| compound | symmetry | method | cohesive energy [eV per atom] | experiment |
|---|---|---|---|---|
| ZrCl₄ | P2/c, #13 | r2SCAN+rVV10 | 4.41 | cohesive energy 4.28 eV per atom (heats of formation) |